Ag [Fm-3m] / PBE (remark: doubtful) / electronic density of states near the Fermi level (within about 0.2 eV) 0.256 states/eV per atom
MgRh, (110) thin film, thickness ~11 Å, Au replacing the outermost Rh atoms / PBE+SOC / electronic density of states near the Fermi level (within about 0.2 eV) 0.421 states/eV per atom